Computed values

crystal & space group & functional & result \\
\hline
Hf3Pd12Ag & P4/mmm, No. 123 & DFT-r2SCAN & states at the Fermi level 0.28 per eV per atom \\
Tl2HgIn2Cl6 & P-1, No. 2 & r2SCAN+rVV10 & formation energy -1.15 eV/atom \\
C12H14N2 & P21 & r2SCAN+SOC & r2SCAN gap with the coupling 3.87 eV \\
Zn4As2P & Fd-3m, No. 227 & DFT-r2SCAN & colour CIELAB (L*) 62; colour CIELAB (a*) -2; colour CIELAB (b*) -10; colour CIELAB (C*) 10 \\
Cu2In2TeS3 & C2, No. 5 & DFT-r2SCAN & mean Bader basin volume (Cu) 15.0 Å³; mean Bader basin volume (In) 20.2 Å³; mean Bader basin volume (Te) 36.6 Å³; mean Bader basin volume (S) 26.4 Å³ \\
CsAcSeS & R3m & r2SCAN+rVV10 & band centre from the valence band top (filled shells, Se 4p) -0.67 eV; electrons per atom (filled shells, S 3p) 4.8; band centre from the valence band top (filled shells, S 3p) -0.96 eV \\
Ti3N & P6322 & DFT-r2SCAN & formation energy -1.08 eV/atom \\
SbS24I3 & R3m & r2SCAN+rVV10 & field gradient Vzz (Sb) -17.2 ×10²¹ V/m²; field gradient's asymmetry (Sb) 0.00; quadrupole coupling size (Sb) 226 MHz; highest NQR line (Sb) 67.7 MHz; field gradient Vzz (I) 69.2 ×10²¹ V/m²; field gradient's asymmetry (I) 0.05 \\
RbCeSi2O6 & C2/c, No. 15 & DFT-HSE06 & sizes of the largest moments within atomic spheres (Ce) 0.93 μB \\
MgNb4S8 & P6_3/mmc, No. 194 & DFT-r2SCAN & states at the Fermi level per eV per atom of its element (Nb 4d) 0.86; states at the Fermi level per eV per atom of its element (S 3p) 0.11 \\
BaAg2Ga5 & Immm & DFT-r2SCAN & resistivity times mean free path along worst axis 18.1 ×10⁻¹⁶ Ω m² \\
CaIrF6 & R-3, No. 148 & DFT-r2SCAN & shear modulus 12.3 GPa; Young's modulus 28.9 GPa; Poisson ratio 0.17; density 4.81 g/cm³; hydrostatic bulk modulus 11.7 GPa; universal anisotropy index 7.6 \\
K2LaYS4 & P2/m, No. 10 & r2SCAN+rVV10 & calculated least direct gap 2.76 eV \\
Y5Rh2In4 & Pbam, No. 55 & DFT-r2SCAN & nearest neighbours (Y–Rh) 2.77 Å; nearest neighbours (Rh–In) 2.90 Å; nearest neighbours (Y–In) 3.19 Å \\
BaZrS3 & C2/m, No. 12 & r2SCAN+rVV10 & electron mass (at 13° from the normal to the ab plane) 0.23 m_e; electron mass (along b) 0.29 m_e; electron mass (at 13° from a) 0.62 m_e \\
Ca2Au3ZnGa4 & P-4m2, No. 115 & DFT-r2SCAN & elastic constant (C11) 108 GPa; elastic constant (C12) 50.7 GPa; elastic constant (C13) 77.2 GPa; elastic constant (C33) 118 GPa; elastic constant (C44) 23.7 GPa; elastic constant (C66) 22.5 GPa \\
Sc2ZrZn5 & Amm2 & DFT-r2SCAN & nearest neighbours (Sc–Zn) 2.68 Å; nearest neighbours (Zn–Zn) 2.69 Å; nearest neighbours (Zr–Zn) 2.82 Å \\
KSr2NbO5 & Immm, No. 71 & DFT-r2SCAN & formation energy -2.91 eV/atom \\
LaPd2ZnGa & I-4m2 & DFT-r2SCAN & electrons per atom (filled shells, La 5d) 2.0; band centre from the Fermi level (filled shells, La 5d) -2.41 eV; electrons per atom (filled shells, La 4f) 0.2; band centre from the Fermi level (filled shells, La 4f) -1.86 eV; electrons per atom (filled shells, Pd 4d) 9.3; band centre from the Fermi level (filled shells, Pd 4d) -3.40 eV \\
CaPdPt2Si2 & P-3m1 & DFT-r2SCAN & interband ε2 (0.5 eV) 23; interband ε2 (0.75 eV) 32; interband ε2 (1 eV) 28; interband ε2 (1.25 eV) 15; interband ε2 (1.5 eV) 13; interband ε2 (2 eV) 10 \\
Cs2CeW3O12 & R-3m, No. 166 & DFT-r2SCAN & volume 16.6 Å³/atom \\
SrPbSn2Cl8 & P-1, No. 2 & r2SCAN+rVV10 & electrons per atom (filled shells, Cl 3p) 5.5; band centre from the valence band top (filled shells, Cl 3p) -2.29 eV \\
CeGdCu2O2Se2 & P4mm & DFT-r2SCAN & mean Bader basin volume (Ce) 18.4 Å³; mean Bader basin volume (Gd) 15.7 Å³; mean Bader basin volume (Cu) 13.4 Å³; mean Bader basin volume (O) 12.5 Å³; mean Bader basin volume (Se) 25.8 Å³ \\
Nb2Fe3Ru & P6_3/mmc, No. 194 & DFT-r2SCAN & interband ε2 (3 eV) 23; interband ε2 (5 eV) 9.9 \\